Calculated properties

Formula	System	Method	Remark	Kinetic energy of the transmitted H [eV]	Share of its energy that the transmitted H keeps [%]	Exit angle of the transmitted H (from the normal) [degrees]	Scattering angle of the transmitted H (from its incident direction) [degrees]
NH₂- and NH-containing a-Si₃N₄ in a rearranged atomic configuration	one impact of a neutral 25 eV H atom, perpendicular impact, aimed 1.12 Å laterally from a N atom lying 4.2 Å beneath the top and 0.41 Å from a Si atom 5.2 Å beneath the top, 0 K slab	r2SCAN molecular dynamics	not checked against measurements; the slab is thin for this impact; one trajectory, not a mean; a learned potential made the glass	21.31	85.3	22	22